First-principles data

Compound & Case & Functional & Remark & Result \\
\hline
silanol-terminated SiO2 (α-cristobalite, (101) face) with 4.9 single ≡Si–OH sites per nm² & N atom (in Cl3H3MoN2; bonded to 2 H and N; donating an H bond to O) of the adsorbed product of the step O-MoCl4* + N2H4 → O-MoCl3(NHNH2)* + HCl (earlier: MoCl5 binds at O-H and loses Cl as HCl), coverage 0.61 × 10¹⁴ cm⁻² & r²SCAN+rVV10 & the product may have lower forms & bond length d(N-H) 1.01 Å; nitrogen–nitrogen bond length 1.33 Å; hydrogen-bond distance from the donated H to the O acceptor 2.26 Å; height relative to the topmost heavy atom of the surface before adsorption 0.8 Å \\
β-Si3N4(0001) with 6.0 NH2 and 6.0 NH per nm² & surface N atom (bonded to H and Si, and to Hf of the adsorbate; accepting an H bond from N, donating an H bond to N; 0.1 Å above the adsorbate-free surface's top heavy atom) beside the adsorbed product of the step N-Hf(C5H5)(NMe2)2* + N2H4 → N-Hf(C5H5)(NMe2)(NHNH2)* + HNMe2 (earlier: HfCp(NMe2)3 binds at N-H and loses NMe2 as HNMe2), coverage 0.67 per nm² & r²SCAN+rVV10 & the product may have lower forms & bond length d(N-H) 1.02 Å; bond length d(N-Si) 1.71 Å; N–Hf bond length to the adsorbate 2.08 Å; H···A contact length of the accepted hydrogen bond (D = N) 2.37 Å; hydrogen-bond distance from the donated H to the N acceptor 2.09 Å \\
Ru(0001) fully covered with fcc-site H & N atom (in NH3; bonded to 3 H, and to Ru of the surface) of reacted NH2 (turned into NH3 (with H from the slab, on Ru)), coverage 0.99 × 10¹⁴ cm⁻² & r²SCAN+rVV10 & other products may be lower & bond length d(N-H) 1.02 Å; bond length between adsorbate N and surface Ru 2.26 Å; height relative to the topmost heavy atom of the surface before adsorption 2.3 Å \\
clean (10-10)-oriented GaN surface & surface N atom (bonded to H and 3 Ga; level with the adsorbate-free surface's top heavy atom) beside reacted acetylacetone (enol) (split into C5H7O2 (on Ga) and H (on N)), coverage 1.01 × 10¹⁴ cm⁻² & r²SCAN+rVV10 & other products may be lower & bond length d(N-H) 1.02 Å; shortest N–Ga bond length 1.93 Å; d_max(N–Ga) 1.96 Å \\
clean α-Al2O3(0001) slab & N atom (bonded to H and 2 Si, and to Al of the surface) of intact adsorbed SiMe3(NHSiMe3), coverage 0.73 × 10¹⁴ cm⁻² & r²SCAN+rVV10 & - & bond length d(N-H) 1.03 Å; shortest N–Si bond length 1.82 Å; d_max(N–Si) 1.84 Å; bond length between adsorbate N and surface Al 2.04 Å; height relative to the topmost heavy atom of the surface before adsorption 2.4 Å \\
(2×2) phase of fcc-site O on Ir(111) at 1/4 ML coverage & N atom (bonded to H and 2 Si; donating an H bond to O) of intact adsorbed SiMe3(NHSiMe3), coverage 0.98 × 10¹⁴ cm⁻² & r²SCAN+rVV10 & - & bond length d(N-H) 1.02 Å; shortest N–Si bond length 1.72 Å; d_max(N–Si) 1.74 Å; hydrogen-bond distance from the donated H to the O acceptor 2.08 Å; height relative to the topmost heavy atom of the surface before adsorption 2.7 Å \\
bare AlN(10-10) & surface N atom (bonded to H and 3 Al; level with the adsorbate-free surface's top heavy atom) beside reacted acetic acid (split into C2H3O2 (on Al) and H (on N)), coverage 1.08 per nm² & r²SCAN+rVV10 & other products may be lower & bond length d(N-H) 1.02 Å; shortest N–Al bond length 1.89 Å; d_max(N–Al) 1.91 Å \\
clean Mo(110) & N atom (bonded to H and 2 C, and to Mo of the surface) of intact adsorbed imidazole, coverage 0.89 × 10¹⁴ cm⁻² & r²SCAN+rVV10 & - & bond length d(N-H) 1.02 Å; shortest N–C bond length 1.48 Å; d_max(N–C) 1.50 Å; bond length between adsorbate N and surface Mo 2.20 Å; height relative to the topmost heavy atom of the surface before adsorption 2.1 Å \\
gaseous N,N'-diisopropyl-N'',N''-dimethylguanidine (Hguan) & N atom (bonded to H and 2 C), isolated, in vacuum & r²SCAN+rVV10 & - & bond length d(N-H) 1.01 Å; shortest N–C bond length 1.40 Å; d_max(N–C) 1.47 Å \\
bare CoSi2(111), ending in a Si-Co-Si trilayer & N atom (in C8H21N2Si; bonded to H, C and Si) of reacted SiH2(NHtBu)2 (split into C8H21N2Si (on Co and Si) and H (on Co and Si)), coverage 0.91 per nm² & r²SCAN+rVV10 & other products may be lower & bond length d(N-H) 1.01 Å; bond length d(N-C) 1.48 Å; bond length d(N-Si) 1.71 Å; height relative to the topmost heavy atom of the surface before adsorption 2.8 Å \\
distorted cubic TaN(100) without adsorbates & N atom (bonded to 2 H and C) of intact adsorbed aniline, coverage 0.65 × 10¹⁴ cm⁻² & r²SCAN+rVV10 & the thin slab distorts; the surface is metastable, as it has a lower form & bond length d(N-H) 1.01 Å; bond length d(N-C) 1.35 Å; height relative to the topmost heavy atom of the surface before adsorption 2.6 Å \\
clean (100)-oriented TiN surface & N atom (bonded to H, C and N) of intact adsorbed benzotriazole, coverage 0.86 × 10¹⁴ cm⁻² & r²SCAN+rVV10 & - & bond length d(N-H) 1.00 Å; bond length d(N-C) 1.36 Å; nitrogen–nitrogen bond length 1.37 Å; height relative to the topmost heavy atom of the surface before adsorption 3.3 Å \\